## InGaZnO4 (R3m) with I on 1.56% of the O sites (7.7×10²⁰ cm⁻³), crystal with Ga and Zn in separate layers, periodic array of neutral dopants, site beside 1 Ga and 3 Zn, at the undoped r2SCAN lattice, no spin-orbit coupling
LAK on r2SCAN geometries results
remark: not checked against measurements
mean energy of the I p level in the valence band above the valence band edge: -0.09 eV
bottom of the I p level in the valence band (above the valence band edge): -0.14 eV
upper edge of the I p band in the valence band, relative to the VBM: -0.06 eV
filling of the I p level in the valence band: 100 %
share on I of the I p level in the valence band: 27 %